First-principles data

At the r²SCAN+rVV10, against HSE06's band edges level, K substituting for Mg in ordered Mg$_{0.75}$Cd$_{0.25}$Se [P$\bar{4}$3m, cubic] shows an energy of the defect's acceptor level (E$_{VBM}$ = 0) of 1.23 eV and a trap depth of the deepest defect level, relative to the nearest band edge of 1.23 eV.

At the r²SCAN, against HSE06's band edges level, Ni substituting for In in ZB InP shows an energy of the defect's acceptor level (E$_{VBM}$ = 0) of 0.57 eV and a trap depth of the deepest defect level, relative to the nearest band edge of 0.57 eV.

At the r²SCAN, against HSE06's band edges level, Ge substituting for P in Mg$_{2}$PN$_{3}$ [Cmc2$_{1}$, orthorhombic] shows an energy of the defect's acceptor level (E$_{VBM}$ = 0) of 0.65 eV and a trap depth of the deepest defect level, relative to the nearest band edge of 0.65 eV.

At the r²SCAN, against HSE06's band edges level, Ca on Y's site in LaYO2(O2) [Cm] shows an energy of the defect's acceptor level (E$_{VBM}$ = 0) of 1.31 eV and a trap depth of the deepest defect level, relative to the nearest band edge of 1.31 eV.

According to r²SCAN, against HSE06's band edges, Cr substituting for Si in pyrite-type SiN$_{2}$ has an energy of the defect's acceptor level (E$_{VBM}$ = 0) of 1.44 eV and a trap depth of the deepest defect level, relative to the nearest band edge of 2.27 eV.

According to a hydrogen-like model (on r²SCAN+rVV10's band mass), Cd on In's site in InAl3Sb4 [P-43m] (remark: a hydrogen-like estimate) has an energy of the defect's acceptor level (E$_{VBM}$ = 0) of 0.05 eV and a trap depth of the deepest defect level, relative to the nearest band edge of 0.05 eV.

At the a hydrogen-like model (on r²SCAN+rVV10's band mass) level, Sr substituting for In in wurtzite InSb [P6$_{3}$mc, hexagonal] (remark: a hydrogen-like estimate) shows an energy of the defect's acceptor level (E$_{VBM}$ = 0) of 0.03 eV and a trap depth of the deepest defect level, relative to the nearest band edge of 0.03 eV.

At the r²SCAN, against HSE06's band edges level, Mn on In's site in In3GaP4 [P-43m] shows an energy of the defect's acceptor level (E$_{VBM}$ = 0) of 0.45 eV and a trap depth of the deepest defect level, relative to the nearest band edge of 0.45 eV.

According to r²SCAN, against HSE06's band edges, P substituting for S in CuBe$_{2}$GaS$_{4}$ [I$\bar{4}$2m, tetragonal] has an energy of the defect's acceptor level (E$_{VBM}$ = 0) of 1.21 eV and a trap depth of the deepest defect level, relative to the nearest band edge of 1.21 eV.

At the r²SCAN, against HSE06's band edges level, Na substituting for Pb in Pb$_{3}$TiO$_{5}$ [P2$_{1}$, monoclinic] shows an energy of the defect's acceptor level (E$_{VBM}$ = 0) of 0.53 eV, a trap depth of the deepest defect level, relative to the nearest band edge of 0.53 eV, a defect emission peak energy of 2.15 eV and a classical energy barrier to non-radiative capture at the defect of 1.30 eV.

According to r²SCAN, against HSE06's band edges, K substituting for Ba in CaC2-type BaO$_{2}$ has an energy of the defect's acceptor level (E$_{VBM}$ = 0) of 1.39 eV, a trap depth of the deepest defect level, relative to the nearest band edge of 1.39 eV, a defect emission peak energy of 1.18 eV and a classical energy barrier to non-radiative capture at the defect of 0.28 eV.

According to r²SCAN+rVV10, against HSE06's band edges, Co on Ga's site in AgGaTeS [Cc] has an energy of the defect's acceptor level (E$_{VBM}$ = 0) of 0.40 eV and a trap depth of the deepest defect level, relative to the nearest band edge of 0.40 eV.

According to r²SCAN+rVV10, against HSE06's band edges, Sn substituting for S in Ag$_{2}$S$_{3}$ [Fdd2, orthorhombic] has an energy of the defect's acceptor level (E$_{VBM}$ = 0) of 0.83 eV, a trap depth of the deepest defect level, relative to the nearest band edge of 0.83 eV, a defect emission peak energy of 0.69 eV and a classical energy barrier to non-radiative capture at the defect of 0.63 eV.

According to r²SCAN+rVV10, against HSE06's band edges, Bi on Se's site in Cd4Te3Se [Pmm2] has an energy of the defect's acceptor level (E$_{VBM}$ = 0) of 0.80 eV and a trap depth of the deepest defect level, relative to the nearest band edge of 0.59 eV.

According to r²SCAN, against HSE06's band edges, P on Cr's site in Ba2CrO5 [C2/m] has an energy of the defect's acceptor level (E$_{VBM}$ = 0) of 0.74 eV and a trap depth of the deepest defect level, relative to the nearest band edge of 0.74 eV.

At the a hydrogen-like model (on r²SCAN's band mass) level, In substituting for Ge in ordered Ge$_{0.75}$Si$_{0.25}$ [P$\bar{4}$m2, tetragonal] (remark: a hydrogen-like estimate) shows an energy of the defect's acceptor level (E$_{VBM}$ = 0) of 0.01 eV and a trap depth of the deepest defect level, relative to the nearest band edge of 0.01 eV.

According to a hydrogen-like model (on r²SCAN+rVV10's band mass), As substituting for Se in ordered GeTe$_{0.25}$Se$_{0.75}$ [Pmn2$_{1}$, orthorhombic] (remark: a hydrogen-like estimate) has an energy of the defect's acceptor level (E$_{VBM}$ = 0) of 0.00 eV and a trap depth of the deepest defect level, relative to the nearest band edge of 0.00 eV.

At the a hydrogen-like model (on r²SCAN's band mass) level, Mg substituting for Lu in LuAl$_{3}$C$_{3}$ [P6$_{3}$/mmc, hexagonal] (remark: a hydrogen-like estimate) shows an energy of the defect's acceptor level (E$_{VBM}$ = 0) of 0.00 eV and a trap depth of the deepest defect level, relative to the nearest band edge of 0.00 eV.

According to r²SCAN, against HSE06's band edges, Hg substituting for B in chalcopyrite CuBSe$_{2}$ has an energy of the defect's acceptor level (E$_{VBM}$ = 0) of 0.13 eV and a trap depth of the deepest defect level, relative to the nearest band edge of 0.13 eV.

At the r²SCAN+rVV10, against HSE06's band edges level, vanadium substituting for W in ordered W$_{0.25}$Mo$_{0.75}$Se$_{2}$ [P$\bar{6}$m2, hexagonal] shows an energy of the defect's acceptor level (E$_{VBM}$ = 0) of 0.12 eV and a trap depth of the deepest defect level, relative to the nearest band edge of 0.12 eV.

At the a hydrogen-like model (on r²SCAN+rVV10's band mass) level, As substituting for S in ZnIn$_{4}$P$_{4}$S [R3m, rhombohedral] (remark: a hydrogen-like estimate) shows an energy of the defect's acceptor level (E$_{VBM}$ = 0) of 0.05 eV and a trap depth of the deepest defect level, relative to the nearest band edge of 0.05 eV.

According to a hydrogen-like model (on r²SCAN+rVV10's band mass), interstitial F in GaAlSb2 [P-4m2] (remark: a hydrogen-like estimate) has an energy of the defect's acceptor level (E$_{VBM}$ = 0) of 0.02 eV and a trap depth of the deepest defect level, relative to the nearest band edge of 0.02 eV.

According to r²SCAN+rVV10, against HSE06's band edges, Pd substituting for In in CdInPSe [R3m, rhombohedral] has an energy of the defect's acceptor level (E$_{VBM}$ = 0) of 0.84 eV and a trap depth of the deepest defect level, relative to the nearest band edge of 0.53 eV.

According to r²SCAN+rVV10, against HSE06's band edges, Ag substituting for Zn in ordered Cd$_{0.2}$Zn$_{0.8}$Te$_{0.8}$Se$_{0.2}$ [Imm2, orthorhombic] has an energy of the defect's acceptor level (E$_{VBM}$ = 0) of 0.09 eV and a trap depth of the deepest defect level, relative to the nearest band edge of 0.09 eV.

According to r²SCAN, against HSE06's band edges, In substituting for Ge in scheelite-type HfGeO$_{4}$ has an energy of the defect's acceptor level (E$_{VBM}$ = 0) of 1.09 eV, a trap depth of the deepest defect level, relative to the nearest band edge of 1.09 eV, a defect emission peak energy of 4.05 eV and a classical energy barrier to non-radiative capture at the defect of 3.82 eV.

At the a hydrogen-like model (on r²SCAN+rVV10's band mass) level, Na substituting for Ca in Ca$_{4}$Bi$_{2}$O [I4/mmm, tetragonal] (remark: a hydrogen-like estimate) shows an energy of the defect's acceptor level (E$_{VBM}$ = 0) of 0.01 eV and a trap depth of the deepest defect level, relative to the nearest band edge of 0.01 eV.

At the r²SCAN, against HSE06's band edges level, Fe substituting for Al in Al$_{2}$SiTe [I$\bar{4}$2d, tetragonal] shows an energy of the defect's acceptor level (E$_{VBM}$ = 0) of 0.85 eV and a trap depth of the deepest defect level, relative to the nearest band edge of 0.74 eV.

According to r²SCAN+rVV10, against HSE06's band edges, Al on Ge's site in beta-GeS2 [P21/c] has an energy of the defect's acceptor level (E$_{VBM}$ = 0) of 0.94 eV, a trap depth of the deepest defect level, relative to the nearest band edge of 0.94 eV, a defect emission peak energy of 2.15 eV and a classical energy barrier to non-radiative capture at the defect of 3.03 eV.

According to r²SCAN, against HSE06's band edges, P on S's site in ZnAlPS [R3m] has an energy of the defect's acceptor level (E$_{VBM}$ = 0) of 0.51 eV and a trap depth of the deepest defect level, relative to the nearest band edge of 0.51 eV.

According to r²SCAN+rVV10, against HSE06's band edges, As on Te's site in AgCd2AlTe4 [I-42m] has an energy of the defect's acceptor level (E$_{VBM}$ = 0) of 0.47 eV and a trap depth of the deepest defect level, relative to the nearest band edge of 0.47 eV.

At the r²SCAN, against HSE06's band edges level, In substituting for Si in 8H-SiC shows an energy of the defect's acceptor level (E$_{VBM}$ = 0) of 1.00 eV and a trap depth of the deepest defect level, relative to the nearest band edge of 1.00 eV.

At the r²SCAN+rVV10, against HSE06's band edges level, N substituting for Se in SiSe$_{2}$ [Ibam, orthorhombic] shows an energy of the defect's acceptor level (E$_{VBM}$ = 0) of 1.05 eV and a trap depth of the deepest defect level, relative to the nearest band edge of 1.05 eV.